Simulation summary

CaHfF6 [Fm-3m] was studied in r²SCAN + spin-orbit coupling, where its valence split off energy equals 0.032 eV, its valence spin splitting equals 0.00 meV, its valence spin splitting coefficient α equals 0.00 eV Å, its conduction spin splitting equals 0.00 meV and its conduction spin splitting coefficient α equals 0.00 eV Å. LiInS2 [Pna21] was studied in r²SCAN + spin-orbit coupling, where its valence split off energy equals 0.077 eV, its valence spin splitting equals 0.00 meV, its valence spin splitting coefficient α equals 0.09 eV Å and its conduction spin splitting equals 0.00 meV.